HfO2 (space group Pca21), F on O's site next to Sc on Hf's site, charge +1, spin 1/2, on the O site with 3 Hf at a mean 2.10 Å, about C1 symmetry, nucleus: O with 3 Hf at 2.06 to 2.14 Å, 2.67 Å from the atom with the most spin | PBEsol on HSE06 geometries (remark: a lower, rearranged state exists; the electron may be partly the host's own) | a_iso(¹⁷O) -3.79 MHz | A_dip(¹⁷O) (A∥ = A_iso + 2A_dip) -11.3 MHz | e²qQ/h for ¹⁷O 0.85 MHz | Voronoi spin population of the atom 0.071 electrons
alpha-Al2O3 (space group R-3c, No. 167), zinc–zirconium complex (Zn_Al–Zr_Al), charge -1, spin 1/2, about C1 symmetry, nucleus: O with 3 Al at 1.81 to 1.94 Å and 1 Zr at 2.10 Å, 2.1 Å from the atom with the most spin | DD-PBE0 on HSE06 geometries | a_iso(¹⁷O) 0.44 MHz | A_dip(¹⁷O) (A∥ = A_iso + 2A_dip) -5.54 MHz | e²qQ/h for ¹⁷O 2.28 MHz | Voronoi spin population of the atom 0.063 electrons